Calculations on Ge2 Ir1(110) surface (Fm-3m) (t_film = 4.2 Å) with GGA-PBEsol (remark: doubtful) yield a WF of 4.70 eV.

Calculations on Pd2 Ti3(110) surface (P4/mmm) (t_film = 4.0 Å) with r²SCAN yield a WF of 3.98 eV.

Calculations on the (100) surface of SrZn3 (C2/m) (6.1 Å film) with GGA-PBEsol yield a WF of 2.68 eV.

With DFT-LDA, we obtain for Br5 Cl1 Cs2 Ir1(100) surface (I4mm) (t_film = 3.7 Å) a WF of 5.77 eV.

With rev-vdW-DF2, we obtain for Mo2 Si6 W1(010) surface (Fmmm) (t_film = 7.8 Å) a WF of 4.63 eV.

With r2SCAN+rVV10, we obtain for Mn2 N1 P1 Y1(100) surface (Cmcm) (t_film = 7.1 Å) a WF of 3.77 eV.

Calculations on Au1 Ru2 Ti3(101) surface (P4/mmm) (t_film = 11.6 Å) with r²SCAN yield a WF of 3.72 eV.

Calculations on Co1 Ge1(100) surface (Pnma) (t_film = 13.4 Å) with r²SCAN yield a WF of 4.83 eV.